First-principles data

| crystal | space group | method | result |
|---|---|---|---|
| monoclinic CuLiO2 | P2_1/m, monoclinic | r2SCAN+U | bulk modulus 83 GPa |
| HfMoTe4 | Pmn21 | r2SCAN+D4 | average volume per atom 29.4 A^3/atom |